Task: estimate the LAK on r²SCAN geometries result for an In atom (neighbours O at 2.04, 2.16 and 2.16 Å; nearest metal Zn at 2.96 Å; 1.96 Å from the defect) with the most spin in its sphere at an O vacancy (charge +1; the missing O was bonded to 2 In and 1 Zn; nearest metals In at 2.0 Å, In at 2.5 Å, Zn at 2.7 Å, Ga at 3.3 Å and In at 3.6 Å) in amorphous InGaZnO4 of low density (4.75 g/cm³) (remark: not checked against measurements; a learned potential made the glass; the isotropic part lacks core polarization; this form is never the stable one in HSE06).
Answer: isotropic hyperfine constant A_iso of ¹¹⁵In 4762 MHz, smallest-magnitude principal value of the ¹¹⁵In hyperfine tensor 4661 MHz, intermediate-magnitude principal value of the ¹¹⁵In hyperfine tensor 4667 MHz and ¹¹⁵In A-tensor principal value (largest by absolute value) 4959 MHz